Computed values

ZrSi2O6 (space group C2/c), interstitial Co by the study of a defect (r2SCAN, against HSE06's band edges) -> E_form (mid-gap Fermi level, growth conditions favoring the defect) 1.46 eV, interstitial formation energy at mid-gap (elemental reference) 1.46 eV
CaZrMn4Si4 (space group P4/mmm) by r²SCAN -> B_0 128 GPa
Be2Si2AsP3 (space group C2), Sn on As's site by the study of a defect (r2SCAN, against HSE06's band edges) -> E_form (mid-gap Fermi level, growth conditions favoring the defect) 1.93 eV, defect formation energy at mid-gap on the lowest-energy site under the most favorable growth conditions 1.93 eV
Ba4Ti3O10 (space group No. 42) by r²SCAN -> cell volume per atom 14.0 Å^3/atom
Rb4HgSe3 (space group No. 9) by r2SCAN+rVV10 -> ρ 4.39 g/cm³, ΔE vs. competing phases 42 meV per atom, crystal binding energy relative to isolated atoms 2.60 eV per atom
Ag2In2Se3S (space group C2), interstitial O by the study of a defect (r2SCAN+rVV10, against HSE06's band edges) -> E_form (mid-gap Fermi level, growth conditions favoring the defect) 1.82 eV, interstitial formation energy at mid-gap (elemental reference) -0.20 eV
CaPtCu (space group No. 74) by PBEsol -> cell volume per atom 17.1 Å^3/atom
Na4CuTeO6 (space group No. 13) by r²SCAN -> B_0 76 GPa
α-NaAlO2 (space group R-3m) by r²SCAN -> ρ 3.62 g/cm³, ΔE vs. competing phases 29 meV per atom, crystal binding energy relative to isolated atoms 5.37 eV per atom [measured: density 3.61 g/cm³ (α-NaFeO2 type, high-pressure form, synthesised at 110 kbar and 900 C)]
L10 PtZn, (101)-oriented surface by r²SCAN -> WF 5.02 eV
K2NaAlAs2 (space group No. 72), (010)-oriented surface by r²SCAN -> molecular CH4 adsorption energy (DFT, r2SCAN) -0.10 eV
rock-salt CsI by r2SCAN+rVV10 -> calculated smallest direct gap 4.45 eV [measured: CsI (Pm-3m): band gap 6.4 eV]
GdIBr2 (space group No. 12) by r2SCAN+rVV10 -> cell volume per atom 38.3 Å^3/atom
AlB2-type NbB2, (11-22)-oriented surface by r2SCAN+rVV10 -> surface energy per unit area 2.35 J/m²
SmZrPt6 (space group No. 123), (111)-oriented surface by r²SCAN -> WF 4.25 eV
Fe3Ir2 (space group No. 139) by r²SCAN -> cell volume per atom 13.1 Å^3/atom
Sc3Se2S2 (space group No. 12) by r²SCAN -> total magnetic moment per atom 0.00 μ_B/atom
Sr2PdO3 (space group Immm) by r²SCAN -> shear modulus 63 GPa, Young's modulus of elasticity 159 GPa
Cs3Mn2Br7 (space group No. 139) by HSE06 -> calculated energy band gap 4.44 eV
P4O6 (space group No. 217) by r2SCAN+rVV10 -> B_0 6 GPa
Pb27CrSn8Te36 (space group No. 38) by HSE06 -> calculated energy band gap 0.64 eV
Pt5AlSb (space group No. 123), neutral Pt vacancy by r2SCAN with the RPA's correction -> platinum vacancy energy E_vac with the random-phase approximation (RPA) correction 1.16 eV
Bi3O2S3 (space group No. 139) by r2SCAN+rVV10 -> ρ 7.63 g/cm³, ΔE vs. competing phases 31 meV per atom, crystal binding energy relative to isolated atoms 3.66 eV per atom
CeIrZn2 (space group No. 63), (113)-oriented surface by r²SCAN -> surface energy per unit area 1.37 J/m²
GdFeO3-type SrRuO3, (210)-oriented surface by r²SCAN -> surface energy per unit area 1.46 J/m²
Ca3SnTe4 (space group No. 166), (01-18)-oriented surface by r²SCAN -> surface energy per unit area 0.30 J/m²
Mg2SnGeP4 (space group No. 82) by HSE06 -> calculated energy band gap 2.27 eV
Mn5Al (space group Cmmm) by r²SCAN (remark: the magnetic order is undecided) -> total magnetic moment per atom 0.33 μ_B/atom
LaRuAl4Ge2 (space group No. 123) by r2SCAN+rVV10 -> shear modulus 56 GPa, Young's modulus of elasticity 142 GPa
Ti2Ni3Ir3 (space group No. 99) by r2SCAN+rVV10 -> mean specific surface energy of the Wulff polyhedron 3.043 J/m², Wulff area ratio A_{hkl}/A_total for the dominant form 42 %, Wulff shape flatness 1.08, Wulff shape elongation 1, equilibrium crystal shape (ECS) sphericity Ψ 0.95, formation energy E_f of 5 nm NPs -0.284 eV per atom
CaLu2ZrN4 (space group Cmmm) by r²SCAN -> shear modulus 145 GPa, Young's modulus of elasticity 343 GPa
Ga4SnS7 (space group No. 7) by DD-r2SCANH with spin-orbit coupling -> calculated energy band gap 3.77 eV [measured: band gap 3.1 eV (monoclinic)]